Calculated properties

compound	case	method	remark	core-level C 1s binding-energy shift (relative to C bonded to 2 H, N and C in gaseous SiMe3(NEt2)) [eV]	initial-state part of the C 1s shift (relative to C bonded to 2 H, N and C in gaseous SiMe3(NEt2)) [eV]	final-state (screening) part of the C 1s shift (relative to C bonded to 2 H, N and C in gaseous SiMe3(NEt2)) [eV]
dried a-SiO2 slab with a free OH coverage of 1.4 nm⁻² and strained Si exposed at the surface	C atom (bonded to 2 H, C and N; one of 2 alike) of intact adsorbed SiMe3(NEt2), coverage = 0.69/nm2	r2SCAN ΔSCF on r2SCAN+rVV10 geometries	not checked against measurements; one small patch, and a learned potential made the glass; the surface is metastable, as it has a lower form	0.67	1.53	-0.86